tetragonal KLaSn2O6 [P4/mmm, No. 123], initial space group Cm | PBE0@PBE | computed electronic band gap: 3.9 eV
hexagonal TaC (tantalum carbide) [P-6m2, No. 187], with the lattice vectors of MoC | BLYP | electronic density of states near the Fermi level (within about 0.2 eV): 0.738 states/eV per atom | Fermi velocity averaged over the Fermi surface: 4.032 10⁵ m/s
hexagonal NbWSe4 [P-6m2, No. 187], -3% uniaxial deformation along [1-100] | PBE | electronic density of states near the Fermi level (within about 0.2 eV): 0.451 states/eV per atom
orthorhombic AlPb2TaO6 [Pmm2, No. 25] | PBEsol (remark: without LO-TO splitting) | ω_max(Γ): 731 cm-1
WS2 (tungsten disulfide), 2D sheet | WC | hole effective mass (harmonic mean over directions): 0.410 mₑ
Nb2CN [P3m1] | r2SCAN (remark: doubtful: it includes the strain energy of another functional's geometry) | relative energy vs. the P-3m1 ordering with 8% heteroatomic pairs: -14.64 meV per atom
rhombohedral PbAl2HfO6 [R32, No. 155] | PBE0@PBE | computed E_g^dir: 5.448 eV
Al3As2Sb [Imm2], +1% uniaxial strain along [010] | PBE | computed E_g^dir: 1.068 eV
rhombohedral MgZnHf2O6 [R3, No. 146] | PBEsol | CBM effective mass: 0.41 mₑ
trigonal MgGeN2 (magnesium germanium nitride) [P3m1, No. 156] | LDA | formation energy from the elements: -0.6 eV per atom
monoclinic Sc2AlN3 [C2/m, No. 12] | PBE | hole effective mass (harmonic mean over directions): 0.419 mₑ
monoclinic GeBiSbS4 [Cm, No. 8] | rev-vdW-DF2 | average first-shell bond length around the S site: 2.826 angstrom
CdZn4S5 [R3m], +2.4% biaxial strain in the (0001) plane | PBEsol | strain energy: 9.089 meV per atom | average in-plane stress (tensile positive): 3.095 GPa
Rb3PBr6 [Fm-3m] | SevenNet-0 (machine-learned potential) (remark: without LO-TO splitting) | ω_max(Γ): 238 cm-1
MnMoPAs [P3m1] | MACE-MPA-0 (machine-learned potential) (remark: not the ground state) | bulk modulus K: 159 GPa
monoclinic Ag2Ni3Sn2 [Cm, No. 8] | PBEsol | electronic density of states near the Fermi level (within about 0.2 eV): 0.614 states/eV per atom
titanium dioxide(B) [C2/m, No. 12] | PBEsol | computed E_g^dir: 2.898 eV [lab value: TiO2 (anatase, I41/amd): smallest direct gap 3.5 eV]
monoclinic AlTaO4 (aluminum tantalate) [C2/c, No. 15], under biaxial strain of +2.25% in the (001) plane | rev-vdW-DF2 | computed E_g^dir: 3.445 eV
orthorhombic Sn2SiGeO8 [Pmmm, No. 47] | PBEsol | lattice parameter a: 3.009 angstrom | unit-cell parameter b: 6.415 angstrom | lattice parameter c: 6.536 angstrom | density ρ: 6.136 g/cm^3 | nearest-neighbor distance averaged over all atoms: 1.906 angstrom | minimum distance from Si to its nearest neighbors: 1.805 angstrom
orthorhombic Zr2IrRuNi2Si4 [C222, No. 21] | PET-OMat-S (machine-learned potential) | bulk modulus K: 178 GPa
ScBa2BiO6 [P4/mmm], P4/mmm order with 67% unlike pairs | HSEsol | computed electronic band gap: 2.0 eV
Al2SeS, sheet | HSE06@PBE | computed electronic band gap: 2.9 eV
ZnCdGaAl3O8 [R3m], -1.5% biaxial strain in the (0001) plane | MACE-MPA-0 (machine-learned potential) | strain energy: 4.998 meV per atom | average in-plane stress (tensile positive): -5.218 GPa
R-niobium pentoxide [C2/m, No. 12], under biaxial strain of -2% in the (001) plane | PBE | average in-plane stress (tensile positive): -6.999 GPa
NbPI [P-6m2], +1.5% biaxial strain in the (0001) plane, other dimensions held | PBE+D3(BJ) | electronic density of states near the Fermi level (within about 0.2 eV): 1.091 states/eV per atom | strain energy: 3.039 meV per atom | average in-plane stress (tensile positive): 1.006 GPa
scandium aluminate perovskite [Pnma, No. 62], under biaxial strain of -0.75% in the (010) plane | mBJ | computed E_g^dir: 5.877 eV
trigonal Cd2SSe [P3m1, No. 156] | vdW-DF-C09 | hole effective mass (harmonic mean over directions): 0.302 mₑ
tetragonal Zn4GeSiO8 [I-4, No. 82] | r2SCAN | volume per atom: 12 A^3/atom
Ta2W2Mo3 [C2/m], -1.6% biaxial strain in the (001) plane | PET-OMat-S (machine-learned potential) | volume per atom: 16 A^3/atom
orthorhombic CdSn2O5 [Cmcm, No. 63], with the lattice vectors of ZnSn2O5 | PBE (remark: doubtful) | hole effective mass (harmonic mean over directions): 1.244 mₑ
In2SeS, 2D sheet, strained +1.2% along both in-plane axes | PBE | lowest zone-center optical phonon frequency (negative if imaginary): 35.74 cm-1
WRe3Se2Te6 [P3m1] | rVV10 | computed electronic band gap: 0.0 eV